Compound, System, Theory, Remark, Standard deviation of the initial-state Zn 1s core-level shift across atoms [eV], Most negative Zn 1s core-level binding-energy shift from the average (initial-state approximation) [eV], "Initial-state EB,max − ⟨EB⟩ for the Zn 1s level of these atoms [eV]"
a-InGaZnO (In:Ga:Zn = 5:1:6), "36 Zn atoms, melt-quench model no. 6, without defects", r²SCAN, not checked against measurements; a learned potential made the glass, 0.19, -0.49, 0.45